DFT results

GGA-PBE run on OsPtBe2 (space group Fm-3m) finished: density ρ = 14.94 g/cc, cohesive energy (E_coh) = 5.69 eV per atom, D(EF) = 0.72 per eV per atom